{"formula": "cubic W₃Ta", "sg": "Pm3̄n", "case": "-1% equibiaxial strain in (110)", "xc": "EAM (force field)", "strain-induced change in total energy [meV per atom]": 4.980, "mean in-plane stress σ_∥ (positive = tensile) [GPa]": -4.811}
{"formula": "GeSb₂Te₄", "case": "freestanding sheet, biaxial strain ε_∥ = +0.75%", "xc": "PET-OMAD-S (machine-learned potential)", "strain-induced change in total energy [meV per atom]": 0.608, "average in-plane stress σ_2D (+ tensile, − compressive) [N/m]": 0.586}
{"formula": "rhombohedral Nb₄HfC₅", "sg": "R3̄m", "case": "+2.4% equibiaxial strain in (0001)", "xc": "r2SCAN+rVV10", "strain-induced change in total energy [meV per atom]": 23.83, "mean in-plane stress σ_∥ (positive = tensile) [GPa]": 13.87}
{"formula": "cubic Ti₂CaBaO₆", "sg": "Fm3̄m", "case": "(111) in-plane biaxial strain of +1.5%, no out-of-plane cell relaxation", "xc": "rigid-ion Morse (force field)", "strain-induced change in total energy [meV per atom]": 6.892, "mean in-plane stress σ_∥ (positive = tensile) [GPa]": 5.843}
{"formula": "SnSi3", "sg": "P-4m2", "case": "+2.25% uniaxial strain along [110]", "xc": "PET-OMat-S (machine-learned potential)", "strain-induced change in total energy [meV per atom]": 3.251, "uniaxial stress σ (positive in tension) [GPa]": 1.980}
{"formula": "Zr2GeSiO8", "sg": "I-4", "case": "-3.6% uniaxial strain along [001]", "xc": "MACE-MPA-0 (machine-learned potential)", "strain-induced change in total energy [meV per atom]": 10.03, "uniaxial stress σ (positive in tension) [GPa]": -8.563}
{"formula": "InBi", "sg": "Pmmn", "case": "-3% biaxial strain in the (001) plane", "xc": "PET-OMAD-S (machine-learned potential)", "strain-induced change in total energy [meV per atom]": 13.69, "mean in-plane stress σ_∥ (positive = tensile) [GPa]": -1.675}
{"formula": "orthorhombic GeSi₃O₈", "sg": "Cmmm", "case": "-0.5% equibiaxial strain in (001)", "xc": "PBEsol", "strain-induced change in total energy [meV per atom]": 0.745, "mean in-plane stress σ_∥ (positive = tensile) [GPa]": -2.444}
{"formula": "ilmenite-type MnSnO3", "sg": "R-3", "case": "+1.5% shear strain between [11-20] and [0001]", "xc": "rigid-ion Morse (force field)", "remark": "not the ground state", "strain-induced change in total energy [meV per atom]": 0.439, "shear component of the stress tensor [GPa]": 0.772}
{"formula": "tetragonal AlIrRuTi", "sg": "P4mm", "case": "uniaxial [110] strain of +1%", "xc": "r2SCAN", "strain-induced change in total energy [meV per atom]": 1.318, "uniaxial stress σ (positive in tension) [GPa]": 3.317}
{"formula": "monoclinic MoWNb₂S₈", "sg": "Cm", "case": "uniaxial [001] strain of -3%", "xc": "PBE+D3(BJ)", "strain-induced change in total energy [meV per atom]": 10.54, "uniaxial stress σ (positive in tension) [GPa]": -6.160}
{"formula": "rhombohedral TiBaO₃", "case": "-1.5% equibiaxial strain in (0001)", "xc": "WC", "strain-induced change in total energy [meV per atom]": 6.235, "mean in-plane stress σ_∥ (positive = tensile) [GPa]": -5.364}